Calculated properties

GGA-PBEsol run on Ti3GaN (space group Cmcm) finished: bulk modulus K = 167 GPa
MACE-MPA-0 (machine-learned potential) run on tetragonal ordered CdSe0.2Te0.8 (space group #82) finished: bulk modulus K = 34 GPa